DFT results

Compound & Space group & Case & Method & Result \\
\hline
Ti$_{2}$NbSn & Fm$\bar{3}$m & - & r²SCAN & density of states within about 0.2 eV of the Fermi energy 0.738 states/eV per atom; mean carrier speed at the Fermi energy 3.436 10⁵ m/s; isotropically averaged Drude plasma energy 3.813 eV; direction-averaged ρλ 12.01 10⁻¹⁶ Ω m² \\
rhombohedral Bi & R$\bar{3}$m & -1.6% biaxial strain in the (11-20) plane & HSE12 & density of states within about 0.2 eV of the Fermi energy 0.042 states/eV per atom \\
YSc$_{3}$In$_{4}$ & I4/mmm & - & optB88-vdW & density of states within about 0.2 eV of the Fermi energy 0.921 states/eV per atom \\
ScZrV$_{2}$Bi$_{2}$ & I4mm & - & rev-vdW-DF2 & density of states within about 0.2 eV of the Fermi energy 0.771 states/eV per atom \\
Sn2GeSi & C2 & - & GGA-PBEsol & density of states within about 0.2 eV of the Fermi energy 0.020 states/eV per atom \\
Mo$_{3}$B$_{4}$ & Immm & - & GGA-PBEsol & density of states within about 0.2 eV of the Fermi energy 0.434 states/eV per atom; VRH shear modulus G 192.3 GPa; Hill-averaged Young's modulus 482.1 GPa; Poisson's ratio (Hill) 0.253; v$_{L}$ (polycrystal) 8.387 km/s; transverse elastic wave velocity in the polycrystal 4.820 km/s \\
Ca2La4Sn2CN & I4/mmm & - & LDA & density of states within about 0.2 eV of the Fermi energy 0.342 states/eV per atom \\
HfZr$_{3}$Zn$_{2}$ & P4mm & - & HSE06 & density of states within about 0.2 eV of the Fermi energy 0.646 states/eV per atom; VRH shear modulus G 60.62 GPa; Hill-averaged Young's modulus 152.8 GPa; elastic stiffness c11 181.7 GPa; elastic stiffness c12 48.91 GPa; elastic stiffness c13 88.22 GPa \\
BaZnAg$_{3}$ & I4mm & - & LDA & density of states within about 0.2 eV of the Fermi energy 0.400 states/eV per atom \\
SrAs3 & C2/m & on the lattice of SrP3 & N12 & density of states within about 0.2 eV of the Fermi energy 0.066 states/eV per atom \\
Ir$_{2}$Cd$_{3}$ & P$\bar{3}$m1 & on the lattice of Ir2In3 & r²SCAN & density of states within about 0.2 eV of the Fermi energy 0.650 states/eV per atom \\
PdRh2Pt & I-4m2 & - & TM & density of states within about 0.2 eV of the Fermi energy 1.649 states/eV per atom; mean carrier speed at the Fermi energy 3.214 10⁵ m/s \\